- InMoS2 (space group #194): r2SCAN+rVV10 magnitude of the Mo quadrupole coupling constant 2.98 MHz, max. NQR freq. (Mo) 0.893 MHz, principal EFG component V_zz at the S site -2.90 ×10²¹ V/m², EFG asymmetry parameter η at the S site 0.00, magnitude of the S quadrupole coupling constant 4.87 MHz, max. NQR freq. (S) 2.44 MHz
- Ce2Ni2Sn (space group #71): r2SCAN meta-GGA average atomic basin volume of cerium from Bader analysis 21.5 Å^3, average atomic basin volume of nickel from Bader analysis 17.8 Å^3, average atomic basin volume of tin from Bader analysis 26.9 Å^3
- Br10NRe2Tl3 (space group #139): r2SCAN+rVV10 average volume per atom 29.8 Å^3/atom
- AgF12Tl4Zn3 (space group #229): r2SCAN meta-GGA magnetization M 0.00 μB/atom
- Rb2Co3F8 (space group C2/m): r2SCAN+U nearest-neighbour Co–F distance 2.02 Å, nearest-neighbour Rb–F distance 2.69 Å
- MnO6SbSr (space group #149): r2SCAN+U ε″ (interband, 3 eV) 0.85, ε″ (interband, 5 eV) 3.0
- G-phase Co16Ge7Zr6: r2SCAN meta-GGA largest sphere-integrated spin magnetic moment 1.37 Bohr magnetons, energy difference E_non-AM − E_AM between the most stable non-altermagnetic and altermagnetic orders -74 meV per magnetic atom
- KTl3Co2Cl8 (space group P-3m1): r2SCAN+U+rVV10 shifted to the HSE06 gap index of refraction at 589 nm for light polarized perpendicular to the c-axis 1.83, real part of the refractive index for E ∥ c at 589 nm 1.91